Simulation summary

With GGA-PBEsol, we obtain for the iridium palladium nickel silicide IrPdNi2Si4 (No. 6) (+2% biaxial strain in the (010) plane, other dimensions held) a density of states within about 0.2 eV of the Fermi level of 0.293 states/eV per atom, an energy relative to the unstrained cell of 12.79 meV/atom and a mean in-plane stress, positive in tension of 7.510 GPa.
With GGA-PBEsol, we obtain for the Mo-Co compound MoCo3 (No. 221) (on the lattice of NbCo3) a density of states within about 0.2 eV of the Fermi level of 0.836 states/eV per atom, a mean Fermi velocity of 2.363 10⁵ m/s, a spin polarisation near the Fermi level of -8.26 %, a shear modulus (Hill average) of 140.8 GPa, a Young's modulus (Hill average) of 353.7 GPa and an elastic constant C11 of 382.5 GPa.
Calculations on HfNbO4 (R-3m) with LDA yield a density of states within about 0.2 eV of the Fermi level of 0.960 states/eV per atom.
Calculations on A15 Ta3Au (Pm-3n) (+1.5% biaxial strain in the (001) plane, other dimensions held) with LDA yield a density of states within about 0.2 eV of the Fermi level of 1.388 states/eV per atom, an energy relative to the unstrained cell of 13.55 meV/atom and a mean in-plane stress, positive in tension of 8.110 GPa.